DFT results

monoclinic NbMoTi₄Si₂C₈ [Pm, no. 6] | mBEEF | density of states N(E) averaged over approximately E_F ± 0.4 eV: 0.328 states/eV per atom
TaSn3Te8 [P-3m1] | r2SCAN+D3(BJ) | density of states N(E) averaged over approximately E_F ± 0.4 eV: 0.453 states/eV per atom